First-principles data

DFT-r2SCAN gives an O atom (bonded to 1 In, 2 Ga and 1 Zn; 3.31 Å from the defect) at interstitial H (charge -1; as a hydroxyl; nearest metals Ga at 2.3 Å, In at 2.4 Å, In at 2.4 Å, Zn at 2.5 Å and Ga at 2.5 Å) in amorphous 2:2:1 indium-gallium-zinc oxide (remark: not checked against measurements; a learned potential made the glass; it may ionize in a larger cell; metals trap two of the electrons, and in HSE06 such forms are almost never as stable as charge +1; without the cell's charged background, about 0.2 eV higher per unit of positive charge; with the core hole its sign may differ) an O 1s binding energy shift without final-state effects, relative to the O average in the defect-free film of 0.14 eV and a defect-induced initial-state shift in the O 1s binding energy of the same atom of -0.06 eV. r2SCAN+rVV10 predicts that a C atom (bonded to O and 3 C) of intact adsorbed tBuOH on amorphous Al2O3 with 7.2 OH per nm² (coverage 0.90 per nm²) (remark: one small patch, and a learned potential made the glass; the surface is metastable, as it has a lower form) has an internuclear distance of the carbon-oxygen bond of 1.47 angstrom, a C-C bond length (min) of 1.51 angstrom, a longest C–C bond length of 1.52 angstrom and a height z (z = 0 at the top heavy atom of the adsorbate-free surface) of 1.0 angstrom. DFT-r2SCAN gives H interstitial in amorphous In-Ga-Zn-O (In:Ga:Zn = 1:3:2) (Zn–H–Ga bridge in charge state -1, Zn–H 1.56 Å, H–Ga 1.92 Å, min. H···O separation 2.34 Å) (remark: a learned potential made the glass; this method's wavenumbers just missed their lab check) a largest harmonic wavenumber of the hydrogen vibrations of 1777 cm-1 and a Bader charge of the hydrogen atom of -0.42 e. DFT-HSE06 gives wurtzite-type AlN with lanthanum substituted on 8.33% of the cation sites (zero stress, one Al<sub>44</sub>La<sub>4</sub>N<sub>48</sub> special quasirandom structure (SQS), single-domain) (remark: the same calculation in r2SCAN+rVV10 missed its lab check) a piezoelectric strain coefficient d<sub>33</sub> of 6.3 pm/V, a piezoelectric strain coefficient d<sub>31</sub> of -2.7 pm/V, a piezoelectric strain coefficient d<sub>15</sub> of -4.3 pm/V and a d33,f (clamped film, along c) of 4.53 pm/V. r2SCAN ΔSCF on r2SCAN+rVV10 geometries gives a Hf atom (in C9H24HfN3; bonded to 3 N, and to Ge of the surface) of the adsorbed product of the step Ge-H* + Hf(NEtMe)4 → Ge-Hf(NEtMe)3* + HNEtMe on Ge(100)-(2×1), with one H on each dimer atom (coverage 0.78 per nm²) (remark: not checked against measurements; the product may have lower forms; less sure for a transition metal in a compound) a Hf 4f7/2 XPS chemical shift vs. Hf bonded to 4 N in TEMAHf vapor of -0.16 eV, an initial-state part of the Hf 4f7/2 shift (relative to Hf bonded to 4 N in gaseous Hf(NEtMe)4) of 1.28 eV and a final-state (screening) part of the Hf 4f7/2 shift (relative to Hf bonded to 4 N in gaseous Hf(NEtMe)4) of -1.44 eV. harmonic transition-state theory on RPBE//rev-vdW-DF2 gives the reaction SiH3F* → SiH3* + F* on Si-terminated Mo3Si(110) a log10 of the rate constant of the forward reaction in s⁻¹ at 200 °C of 6.7, a log10 of the rate constant of the forward reaction in s⁻¹ at 300 °C of 7.7, a log10 of the rate constant of the forward reaction in s⁻¹ at 400 °C of 8.5, a log10 of the backward rate constant in site⁻¹ s⁻¹ at 300 °C and unit coverages of 9.3 and a base-10 logarithm of the reactive sticking coefficient at 300 °C of -1.0. HISS gives a near-interface H_i at the Al<sub>0.25</sub>Ga<sub>0.75</sub>N(0001)/Al<sub>2</sub>O<sub>3</sub> interface (2.4 Å into the amorphous Al2O3 from interface 1, the Ga face, (0001), of Al0.25Ga0.75N against Al2O3, bonded to 1 O at charge +1, bonded to 3 Al at charge -1, Fermi level at the VBM of Al0.25Ga0.75N, against H2 molecules) (remark: one site in one model; not checked against measurements) an E<sub>form</sub>(q = 0) of 2.45 eV and an E<sub>form</sub>(q = -1) of 4.12 eV. ωB97X-D3(BJ) predicts that gaseous TiCl3(OAc) (name: (acetato)trichlorotitanium) has a shortest distance from the central titanium atom to a ligand chlorine atom of 2.167 angstrom, a center-to-ligand d<sub>max</sub>(Ti–Cl) of 2.184 angstrom, a shortest distance from the central titanium atom to a ligand oxygen atom of 1.992 angstrom, a center-to-ligand d<sub>max</sub>(Ti–O) of 2.109 angstrom, a narrowest Cl–Ti–Cl angle of 102 ° and a maximum Cl-Ti-Cl angle of 113 °. RPBE//r2SCAN+rVV10 gives the reaction O(surface) + Br2(g) → 2 Br(surface) + 1/2 O2(g) on clean rutile TiO<sub>2</sub>(110) surface after O → 2 Br exchange at 1.7 O sites per nm² (1.15 nm² surface cell) (remark: not checked against measurements; a rebuilt layer, which a real surface needn't reach; sensitive to the slab's thickness) an integral reaction energy at this coverage, averaged from zero coverage of 1.03 eV. RPBE on rescaled r2SCAN geometries predicts that interstitial Br in NiAl [Pm-3m] (most stable site, Br next to 4 Ni and 4 Al, Br taken from Br2 gas) (remark: not checked against measurements; the small cell strains the interstitial, raising its energy) has an energy of solution ΔE<sub>sol</sub> (ZPE not included) of 7.27 eV and a solution energy including r2SCAN zero-point energy of 7.30 eV. r2SCAN+rVV10 gives the band of the bend of GeH bonded to Ge and two Si (2 modes per cell) at the reacting site after the step Si-H* + Hf(NMe2)4 → Si-Hf(NMe2)3* + HNMe2 on H-terminated Si<sub>0.5</sub>Ge<sub>0.5</sub>(100)-(2×1) (one H per dimer atom) (cell area 1.2 nm²) (remark: one random arrangement of the alloy; the product may have lower forms) a lower end of the band's harmonic frequency range of 550 cm-1 and a harmonic wavenumber of the highest mode in the band of 576 cm-1. RPBE//rev-vdW-DF2 gives CH3NN adsorbed on Pt(111) (remark: the same calculation in rev-vdW-DF2 missed its lab check) a formation energy E<sub>f</sub> with respect to gaseous CH<sub>4</sub>, NH<sub>3</sub> and H<sub>2</sub> of 3.30 eV. DFT-HSE06 predicts that the vacancy-vacancy pair (VO–VO) in cubic Y<sub>2</sub>O<sub>3</sub> [Ia-3] (energetically preferred configuration in each charge state) (remark: the supercell may bias an open shell's anisotropy; not checked against measurements) has a lowest principal value of the force dipole tensor at defect charge q = +1, Fermi level at the top of the valence band (positive when it dilates the crystal) of -0.7 eV, a second-largest principal value of the elastic dipole tensor P<sub>ij</sub> at q = +1 with the Fermi level at the valence band edge (positive sign for expansion) of 2.7 eV and a most positive principal value of the elastic dipole tensor for charge state +1, Fermi level pinned at the VBM (positive for an expansive defect) of 2.9 eV. r2SCAN+rVV10 predicts that the band of the O-H stretch of OH bonded to two Ta (the lower in wavenumber of 2 such; one mode per cell) on a-Ta<sub>2</sub>O<sub>5</sub> with 4.7 surface OH sites per nm² (cell area 1.3 nm²) (remark: not checked against measurements; one small patch, and a learned potential made the glass) has an out-of-plane IR intensity per cell of 2.1 km/mol. RPBE//r2SCAN+rVV10 predicts that the reaction Mg* + Cl* + Hhfac(g) → Mg(hfac)* + HCl(g) at a top Mg atom (originally bonded to 5 Cl) on (10-14) MgCl<sub>2</sub> surface (1.56 nm² surface cell) (remark: not checked against measurements) has a ΔE<sub>uptake</sub> of the ligand of 0.55 eV. DFT-HSE06 predicts that tetragonal P42/nmc Hf<sub>0.5</sub>Zr<sub>0.5</sub>O<sub>2</sub> with V substituting 12.5% of the cation sites and N substituting 6.25% of the anion sites (0 GPa, Hf<sub>14</sub>Zr<sub>14</sub>V<sub>4</sub>O<sub>60</sub>N<sub>4</sub> quasirandom supercell, single configuration) (remark: not checked against measurements; the tetragonal cell is distorted, and is tetragonal only on average) has a computed E<sub>gap</sub> (counting any defect levels) of 3.82 eV.